Computed values

Calculations on the gas-phase reaction of PtCl₂(CO)₂ with Cl₂ giving the oxidative-addition product PtCl₄(CO)₂ with ωB97M-V//ωB97X-D3(BJ) (remark: this method missed its lab check on activation energies; spin-contaminated) yield an enthalpic barrier at 298 K from infinitely separated reactants along the singlet reaction path of 210.0 kJ/mol.
Calculations on interstitial B near the interface of HfO2/SiO2 on Si(001) (model 2) (0.0 Å into the amorphous SiO2 from interface 3, the second interface of SiO2 with HfO2, bonded to 2 O at charge +3, bonded to 2 Hf + 1 O at charge -1) with HSE06 (remark: one site in one model; one charge is only metastable; a lower electronic state wasn't relaxed; a little of the charge lies in the stack's own bands; has a partly filled orbital; this method missed its lab check) yield an ε_vert(-1→0) − EV(Si) of 0.81 eV, an E(q = 0, geometry of q = -1) − E(q = 0, relaxed geometry) of 0.74 eV and a total mass-weighted displacement, 0/-1 of 3.1 amu^½ Å.
With r2SCAN with half a core hole, we obtain for an O atom (neighbours In at 2.03 Å (which has 5 O), In at 2.05 Å (5 O), In at 2.09 Å (6 O)) in amorphous-phase In₂O₃ (defect-free, quenched sample 5, 1 eV broadening, energy scale calibrated to ZnO's measured peak) (remark: not checked against measurements; a learned potential made the glass) a peak absorption cross section at the oxygen K edge (1st peak out of 2) of 0.93 Mb and a cross section at the 2nd of 2 maxima in the O K-edge NEXAFS of 0.94 Mb.
With transition-state theory on RPBE//r2SCAN+rVV10, we obtain for the etch step (*O)2SiF2 + CF3(g) → (*O)SiF2• + *OCF3 (CF3• breaking the Si-O back bond, from the O side) on a-SiO₂ with 4.1 F atoms/nm² (at a site with one Si that starts bonded to F at 1.56, F at 1.58, O at 1.60 and O at 1.61 Å, whose 1.61 Å bond breaks, 1.45 nm² cell) (remark: r2SCAN+rVV10 missed its lab check on barriers; a lower path may exist; one patch of a glass that a learned potential made; one site of one small amorphous model; semilocal DFT tends to lower or remove radicals' barriers; the surface is metastable, as it has a lower form) a log10 reaction rate (s⁻¹ per free site, from gas, 1 Torr, 25 °C) of -41.8, a log10 reaction rate (s⁻¹ per free site, from gas, 1 Torr, 250 °C) of -23.1 and a log10 reaction rate (s⁻¹ per free site, from gas, 1 Torr, 600 °C) of -12.9.
With PBEsol on HSE06 geometries, we obtain for the Sc–As complex (Sc_Si–As_Si) in 4H-carborundum (4H polytype, charge +1, spin 1/2, on the hexagonal site of Si and the quasi-cubic site of Si, about Cs symmetry, nucleus: C with 4 Si at 1.87 to 1.90 Å, 2.79 Å from the atom with the most spin, mean of 2 alike) an isotropic ¹³C hyperfine coupling constant of 9.29 MHz, a dipolar ¹³C hyperfine coupling constant T (A∥ = a_iso + 2T) of 6.89 MHz and a Voronoi spin population of the atom of 0.064 electrons.
Calculations on a surface O atom (bonded to H and Si, and to Hf of the adsorbate; donating an H bond to O; 1.3 Å below the adsorbate-free surface's top heavy atom) beside intact adsorbed Hf(OMe)4 on amorphous Si₂N₂O slab with 1.7 NH₂/nm², 3.4 OH/nm² and 3.4 NH/nm² on its surface (coverage 0.85 per nm²) with PBEsol ΔSCF on r2SCAN+rVV10 geometries (remark: its lab check passed, but had no case like this; one small patch, and a learned potential made the glass; the surface is metastable, as it has a lower form) yield an EB(O 1s) (adsorbate-free surface E_vac = 0, calibrated to one experimental line) of 537.23 eV and an O 1s chemical shift referenced to the substrate's own O 1s line of 0.88 eV.
Calculations on an O atom (neighbours Zn at 1.97 Å (which has 4 O), Zn at 2.00 Å (4 O), Zn at 2.05 Å (4 O), Zn at 2.16 Å (3 O); 2.59 Å from the defect) at an O vacancy with one H 2.1 Å away (charge -1; as H on metal; the missing O was bonded to 1 Ga and 2 Zn; the metals nearest to the vacant site are Ga at 1.5 Å, Zn at 1.6 Å, Zn at 1.9 Å, Ga at 3.3 Å and Zn at 3.4 Å) in a-In–Ga–Zn–O with cation ratio In:Ga:Zn = 1:1:4 with LAK ΔSCF on r2SCAN geometries (remark: not checked against measurements; a learned potential made the glass; it may ionize in a larger cell; metals trap two of the electrons, and in HSE06 such forms are almost never as stable as charge +1; without the cell's charged background, about 0.2 eV higher per unit of positive charge) yield an O 1s BE shift vs. mean O BE of the defect-free film of -0.54 eV.
Calculations on the Zn–C complex (Zn_Al–C_O) in alpha-aluminium oxide (charge +2, spin 1/2, about C1 symmetry, nucleus: Al with 5 O at 1.84 to 1.99 Å and 1 C at 2.18 Å, 2.18 Å from the atom with the most spin) with DD-PBE0 on HSE06 geometries (remark: the isotropic part lacks core polarization) yield a ²⁷Al isotropic hyperfine coupling constant of 16.8 MHz and a ²⁷Al dipolar hyperfine coupling b (A∥ = a_iso + 2b) of 5.91 MHz.